Ga<sub>2</sub>BiP in I-42d, tetragonal / HSE06 with spin-orbit coupling / excess of the least direct gap over the band gap by HSE06 with spin-orbit coupling: 0.00 eV / narrowing of HSE06's band gap by spin-orbit coupling: 0.29 eV